DFT results

[HSE06] one excess H2O in molecular or dissociated (2 OH) form in a-InGaZnO (In/Ga/Zn = 1/3/6), at a site beside a void where it rests at charge 0 as two hydroxyls, with O bonded to Zn at 1.95 Å, Zn at 1.99 Å, Ga at 2.29 Å, and O bonded to Zn at 1.95 Å, Zn at 2.02 Å, Fermi level at the conduction band minimum, against water vapour (remark: a learned potential made the glass; not checked against measurements, and a related check on crystals missed; without dispersion; one site in one model): formation energy (charge 0) = -0.53 eV
[rev-vdW-DF2] MoCl adsorbed on Si-terminated hexagonal MoSi2(10-11) (remark: this method missed its lab check): formation energy (against Mo(s), HCl(g) and H2(g)) = -1.01 eV